{"compound": "OH coadsorbed with acac on Mo(321) (acac preadsorbed at 1.8 nm⁻²)", "system": "1.67 nm² cell, acac: acetylacetonate", "method": "RPBE//rev-vdW-DF2", "remark": "the same calculation in rev-vdW-DF2 missed its lab check on clean surfaces; the layer has a lower arrangement that the search missed", "formation energy relative to H₂O(g) and H₂(g) [eV]": -1.30}
{"compound": "step Al(CH₃)F* → Al(CH₃)* + F* on Al(CH₃)-precovered RhAl(110) (Al/Rh termination, 6.9 Al(CH₃) nm⁻²)", "system": "1.01 nm² cell", "method": "RPBE//rev-vdW-DF2", "remark": "the layer rearranges into a higher form than its reference, and a lower one may exist; an adsorbed state may be short-lived; the saddle has no imaginary mode on a rigid slab; the surface itself rearranges", "activation energy from the adsorbed reactant [eV]": 1.31}
{"compound": "intermediate of the gas-phase silylation Rh(MeCp)(chd) + SiH4 → Rh(SiH3)(chd) + MeCpH", "system": "singlet, whose only reacting bonds are the old Rh-C and the new Rh-Si, off the path; MeCpH: 1-methylcyclopentadiene, chd: 1,3-cyclohexadiene", "method": "ωB97X-D3(BJ)", "d(Rh–C) for the bond broken by the reaction [Å]": 2.22, "bond order (Mayer) of the Rh–C bond broken on going from reactants to products": 1.80, "d(H–Si) for the bond broken by the reaction [Å]": 2.09, "bond order (Mayer) of the H–Si bond broken on going from reactants to products": 0.22, "Rh-Si bond distance (bond that forms during the reaction) [Å]": 2.29, "bond order (Mayer) of the Rh–Si bond formed on going from reactants to products": 0.83}
{"compound": "amorphous indium zinc oxide with an atomic In:Zn ratio of 1:3", "system": "In atom (bonded to 5 O at 2.10 to 2.24 Å), defect-free, quenched sample 6", "method": "HSE06 on r²SCAN geometries", "remark": "such values missed their lab check, which had only other elements; a learned potential made the glass", "QCC C_Q for In-115 [MHz]": 99}
{"compound": "one monolayer of Ge₂STe in the SnS structure type, oriented with Ge,S above and Ge,Te below", "system": "in a form with the polar displacement turned along the zigzag axis, on the polar form's lattice", "method": "r²SCAN", "remark": "not checked against measurements; the gap closes away from the polar form, so it's sensitive to the k-mesh", "total energy with respect to the polar structure [meV per 4-atom cell]": 603.03}
{"compound": "amorphous In-Zn oxide (In:Zn = 5:1)", "system": "O atom (bonded to 3 In at 2.07 to 2.12 Å), defect-free, quenched sample 7", "method": "r²SCAN", "remark": "such values missed their lab check; a learned potential made the glass", "¹⁷O NMR quadrupolar coupling parameter C_Q [MHz]": 5.81, "quadrupolar asymmetry parameter ηQ": 0.29}
{"compound": "one Ti atom on free-standing pristine monolayer 1H-MoSe2", "method": "HSE06+rVV10 on r²SCAN+rVV10 geometries", "remark": "not checked against measurements; the saddle is unconfirmed; a trap on the path costs more to leave; the highest hop lies on one face, not in the crossing; assumes that the spin changes freely", "barrier to cross the sheet from its landing position [eV]": 0.71}
{"compound": "aqueous GaCl₂(H₂O)-OGa(OH)₂(H₂O) + HF + H₃O⁺ reaction (Ga–O cleavage, Ga₂O₃ cluster model)", "system": "3 further explicit waters, etchant at 1 mol/L, its parts already together, a path on which the metal first binds the new group", "method": "B3LYP-D4/C-PCM", "remark": "this method missed its lab check; rough, as its top isn't a saddle; the metal has fewer neighbors than in many solids, so may react far more easily than its film; the metal may hold too few waters; ωB97M-V's barriers on metals are below measured ones; forms with a further bridge, which can be much lower, were left out", "free-energy increase ΔG at 25 °C between the two states identified by ωB97M-V as setting the barrier [kJ/mol]": 27.7}
{"compound": "amorphous gallium zinc oxide with an atomic Ga:Zn ratio of 2:1", "system": "Ga atom (with a share of the trapped electrons; neighbours O at 1.94, 1.97 and 2.06 Å; nearest metal Zn at 2.44 Å; 3.0 Å from the defect) at interstitial H (charge -1; as a hydroxyl; nearest metals Ga at 2.4 Å, Zn at 2.7 Å, Ga at 2.7 Å, Ga at 3.0 Å and Zn at 3.1 Å)", "method": "r²SCAN ΔSCF", "remark": "not checked against measurements; a learned potential made the glass; metals trap two of the electrons; without the cell's charged background, about 0.2 eV higher per unit of positive charge", "XPS chemical shift ΔEb of the Ga 2p level relative to its mean in the defect-free film [eV]": -0.47}
{"compound": "amorphous gallium zinc oxide with an atomic Ga:Zn ratio of 1:1", "system": "O atom (neighbours Ga at 1.84 Å (which has 4 O), Zn at 1.87 Å (3 O), Zn at 1.91 Å (4 O); 3.13 Å from the defect) at an O vacancy holding one H (charge +1; as H on metal; the missing O was bonded to 1 Ga and 2 Zn; nearest metals Ga at 1.7 Å, Zn at 2.0 Å, Zn at 2.2 Å, Zn at 2.9 Å and Zn at 3.8 Å)", "method": "r²SCAN ΔSCF", "remark": "not checked against measurements; a learned potential made the glass; without the cell's charged background, about 0.2 eV higher per unit of positive charge", "XPS chemical shift ΔEb of the O 1s level relative to its mean in the defect-free film [eV]": -0.54}
{"compound": "zircon-type ZrSiO₄", "system": "Y_Zr–La_Zr complex, charge 0, spin 1, about C1 symmetry, nucleus: Zr with 8 O at 2.05 to 2.30 Å, 2.12 Å from the atom with the most spin", "method": "DD-PBE0 on HSE06 geometries", "remark": "the defect's images may have set the spin's place; the isotropic part is numerically unsure by about 3 MHz; the isotropic part lacks core polarization", "⁹¹Zr isotropic hyperfine coupling constant [MHz]": 5.53}
{"compound": "a-InGaZnO₄ (cooling rate 3 K/ps)", "system": "O atom (bonded to 3 In and 1 Ga; 2.88 Å from the defect) at interstitial H (charge +1; as a hydroxyl; nearest metals Ga at 2.4 Å, Zn at 2.5 Å, In at 2.6 Å, In at 3.1 Å and Zn at 3.1 Å)", "method": "LAK on r²SCAN geometries", "remark": "such values missed their lab check; a learned potential made the glass", "¹⁷O NMR quadrupolar coupling parameter C_Q [MHz]": 2.26}
{"compound": "hafnon (hafnium orthosilicate)", "system": "P_Si–P_Si complex, charge +1, spin 1/2, about C1 symmetry, nucleus: Si with 4 O at 1.62 to 1.63 Å, 5.51 Å from the atom with the most spin", "method": "r²SCAN on HSE06 geometries", "remark": "this charge is never the stable one; the isotropic part lacks core polarization", "²⁹Si isotropic hyperfine coupling constant [MHz]": -1.92, "²⁹Si anisotropic hyperfine parameter b (with A∥ = a + 2b) [MHz]": -0.21}
{"compound": "amorphous In-Ga-Zn oxide (In:Ga:Zn = 1:3:6)", "system": "O atom (neighbours Ga at 1.90 Å (which has 4 O), Zn at 1.97 Å (4 O), Zn at 2.02 Å (4 O), Zn at 2.09 Å (4 O); 1.88 Å from the defect) at an O vacancy (charge +2; the missing O was bonded to 1 Ga and 2 Zn; nearest metals Zn at 1.8 Å, Ga at 2.4 Å, Zn at 2.5 Å, Zn at 2.7 Å and Ga at 2.8 Å)", "method": "HSE06 ΔSCF on r²SCAN geometries", "remark": "not checked against measurements; a learned potential made the glass; includes a lasting rearrangement of the glass; without the cell's charged background, about 0.2 eV higher per unit of positive charge", "XPS chemical shift ΔEb of the O 1s level relative to its mean in the defect-free film [eV]": 1.10}
{"compound": "decomposition of surface-bound HCOO to surface-bound CO₂ and hydrogen adatom on Pt(111)", "method": "RPBE//rev-vdW-DF2", "activation energy from the adsorbed reactant [eV]": 1.09}
{"compound": "Ti(0001) with 3.4 F per nm² on its terrace", "system": "etch step *TiF + *F → TiF2(g) (the Ti is an adatom, and takes F from the terrace), 1.19 nm² cell", "method": "transition-state theory on RPBE//r²SCAN+rVV10", "remark": "not checked against measurements; its electronic state is in doubt; r2SCAN+rVV10's magnetism here may be an artefact; the products lie above the transition state", "log10 of the rate constant for crossing the barrier (in s⁻¹) at 25 °C": 4.1, "log10 of the rate constant for crossing the barrier (in s⁻¹) at 250 °C": 7.9, "log10 of the rate constant for crossing the barrier (in s⁻¹) at 600 °C": 9.9}
{"compound": "zinc-blende gallium(III) arsenide", "space_group": "F4̄3m", "system": "point defect Zr_Ga, charge 0, spin 1/2, about D2 symmetry, nucleus: As with 4 Ga at 2.44 to 2.46 Å, 6.2 Å from the atom with the most spin, mean of 4 alike", "method": "HSE", "remark": "the isotropic part lacks core polarization; in a test radical the isotropic part was over 25% off the all-electron value", "⁷⁵As principal hyperfine coupling constant of smallest magnitude [MHz]": 6.83, "intermediate-magnitude principal value of the ⁷⁵As hyperfine tensor [MHz]": 7.04, "⁷⁵As principal hyperfine coupling constant of largest magnitude [MHz]": 8.84}
{"compound": "Al₄Sb₃As", "space_group": "P4̄3m", "system": "point defect Tiᵢ, an ordered alloy, with the pure elements as reservoirs", "method": "rev-vdW-DF2 with HSE06 band edges", "remark": "a lower state may be missing; not checked against measurements", "formation energy ΔEf with the Fermi level at the center of the bandgap [eV]": 0.97, "favoured charge state with the Fermi energy at the middle of the band gap [e]": 1}
{"compound": "alpha-aluminum oxide", "space_group": "R3̄c", "system": "Ga_Al–C_O complex, charge +3, C1 symmetry, local vibrational mode: the highest of 2", "method": "RPBE at r²SCAN's lattice", "remark": "its lab check passed, but had no case like this", "harmonic frequency ω [cm^-1]": 1034}
{"compound": "amorphous indium gallium zinc oxide with an atomic ratio of In:Ga:Zn = 1:4:1", "system": "O atom (bonded to 2 Ga and 1 Zn; 2.89 Å from the defect) at an O vacancy holding one H (charge +1; as H on metal; the missing O was bonded to 1 In, 2 Ga and 1 Zn; nearest metals Ga at 1.8 Å, Zn at 2.1 Å, Ga at 2.3 Å, In at 2.4 Å and Ga at 3.5 Å)", "method": "r²SCAN", "remark": "such values missed their lab check; a learned potential made the glass", "¹⁷O NMR quadrupolar coupling parameter C_Q [MHz]": 5.38, "quadrupolar asymmetry parameter ηQ": 0.51}
{"compound": "amorphous In-Ga-Zn oxide (In:Ga:Zn = 3:2:1)", "system": "metal with a share of the trapped electrons at interstitial H (charge -1; with two electrons trapped on metals)", "method": "HSE06 on r²SCAN geometries", "remark": "such values missed their lab check, which had only other elements; a learned potential made the glass; most sites may ionize in a larger cell; some sites include a lasting rearrangement of the glass; most sites are probably less stable than at charge +1", "mean absolute ¹¹⁵In NQCC (C_Q) for the 11 sites with 5 O in the first coordination shell [MHz]": 217}
{"compound": "hexagonal lanthana", "system": "Va_La–Hf_La complex, charge -1, spin 1/2, about C1 symmetry, nucleus: La with 7 O at 2.35 to 2.77 Å, 2.5 Å from the atom with the most spin", "method": "PBEsol on HSE06 geometries", "remark": "this charge is never the stable one; not fully relaxed", "Voronoi spin population of the atom [electrons]": 0.014}
{"compound": "hydroxylated bixbyite In2O3(111), with 3.4 bridging OH per nm²", "system": "surface In atom (bonded to 5 O; 1.5 Å below the adsorbate-free surface's top heavy atom) beside the adsorbed product of the step O-Sn(NMe2)3* + H2O → O-Sn(NMe2)2(OH)* + HNMe2 (earlier: Sn(NMe2)4 binds at O-H and loses NMe2 as HNMe2), coverage 0.56 per nm²", "method": "HSE06 ΔSCF on r²SCAN+rVV10 geometries", "remark": "its lab check passed, but had no case like this; its calibration, in a metal, may not carry over; the product may have lower forms", "In 3d5/2 binding energy (referenced to the vacuum level of the adsorbate-free surface, calibrated to one measured line) [eV]": 448.73}
{"compound": "Ga at the Mo(110)/TiN(111) coincidence interface with N-terminated TiN", "system": "one solute atom per 0.98 nm², matched at 14:13 surface cells, rotated by 0.8°, TiN strained by 0.2% and -2.7%", "method": "GGA-PBEsol", "remark": "the same calculation in r2SCAN missed its lab check; an idealized interface, with no sites tried inside the TiN; the fracture surfaces are metastable", "solute-induced change in the work of separation per solute atom in the Rice-Wang model, solute on the TiN side after fracture (negative = embrittling) [eV]": -1.06}
{"compound": "otherwise clean germanium(001)-2×1, strained by −1.5% in-plane", "system": "reaction SiH2Cl* → SiH2* + Cl* (decomposition of an adsorbed fragment; the group's Cl moves to a surface Ge atom that is three or more bonds from its site, and its Si atom bonds to a surface Ge atom that is two bonds from its site) at the two atoms of one dimer (Ge-SiH2Cl and Ge-Cl), 2.48 nm² cell", "method": "HSE06-D3(BJ)//r²SCAN+rVV10", "remark": "r2SCAN+rVV10 missed its lab check on barriers; a state with two lone dangling bonds may have a lower, spin-polarized form; the reference surface relaxed to a lower form", "forward reaction barrier, Ea,fwd [eV]": 1.22, "activation energy for the back reaction [eV]": 0.73}
{"compound": "F diffusing along the Σ11 (113)[11̄0] STGB of fcc Rh", "method": "r²SCAN", "remark": "this method missed its lab check", "E(substitutional F) − E(most stable F state there) [eV]": 0.00, "energy difference between the substitutional F–vacancy pair on Rh sites and the most stable state of F there [eV]": 0.85, "energy of the F interstitial relative to the lowest-energy F configuration there [eV]": 1.22}
{"compound": "a-Ta₃₆Ti₅₄N₁₀", "system": "melt-quenched", "method": "GGA-PBEsol", "remark": "a learned potential made the glass", "density [g/cc]": 9.56}
{"compound": "gas-phase Rh(hfac)(CO)₂ + CH₃OH oxidative addition yielding RhH(CH₃O)(hfac)(CO)₂", "system": "hfac: hexafluoroacetylacetonate", "method": "ωB97M-V//ωB97X-D3(BJ)", "remark": "this method missed its lab check on activation energies", "H(TS) − H(separated reactants) at 298 K on the singlet (S = 0) surface [kJ/mol]": 173.4}
{"compound": "amorphous indium zinc oxide with an atomic In:Zn ratio of 1:5", "system": "Zn atom (bonded to 4 O; 2.85 Å from the defect) at two interstitial H from a split H2 (charge 0; as one H on metal and a hydroxyl; the metals nearest to either H are Zn at 1.6 Å, Zn at 2.4 Å, Zn at 2.5 Å, In at 2.6 Å and In at 2.7 Å)", "method": "r²SCAN", "remark": "not checked against measurements; a learned potential made the glass; includes a lasting rearrangement of the glass; with the core hole its sign may differ", "initial-state ΔBE(Zn 1s) vs. the Zn mean in the defect-free film [eV]": -0.29, "initial-state Zn 1s core-level shift (CLS) from the same atom's binding energy in the pristine structure [eV]": -0.43}
{"compound": "HfO₂ in the tetragonal P42/nmc phase with 3.12% anion-site C substitution and compensating vacancies on 3.12% of the O sites", "system": "stress-free, Hf32C2O60 cell", "method": "r²SCAN+rVV10", "remark": "the tetragonal cell is distorted, and is tetragonal only on average", "average Bader charge per Hf atom [e]": 2.70, "average Bader charge per O atom [e]": -1.37, "average Bader charge per C atom [e]": -2.08}
{"compound": "amorphous indium gallium oxide with an atomic In:Ga ratio of 2:1", "system": "Ga atom (bonded to 5 O; 3.14 Å from the defect) at interstitial H (charge -1; as a hydroxyl; nearest metals In at 2.5 Å, In at 2.6 Å, In at 2.7 Å, Ga at 2.8 Å and Ga at 3.1 Å)", "method": "LAK on r²SCAN geometries", "remark": "such values missed their lab check; a learned potential made the glass; metals trap two of the electrons, and in HSE06 such forms are almost never as stable as charge +1; includes a lasting rearrangement of the glass", "gallium-71 quadrupolar coupling C_Q [MHz]": 15.6}
{"compound": "TaF₅* dissociation to TaF₄* + F* on the (110) face of Al-terminated Al₃Ta carrying 7.2 CH₃ per nm²", "system": "1.4 nm² cell", "method": "r²SCAN+rVV10//rev-vdW-DF2", "remark": "the same calculation in rev-vdW-DF2 missed its lab check on clean surfaces' barriers; an adsorbed state may be short-lived; the layer has a lower arrangement that the search missed; the saddle has no imaginary mode on a rigid slab; the layer rearranges into a lower form than its reference", "activation energy from the adsorbed reactant [eV]": 0.28}